Within hybrid DFT (HSE06), Y₂RuSi (P4/mmm) (remark: without LO-TO splitting) is found to have a highest Γ-point phonon frequency of 239 cm-1.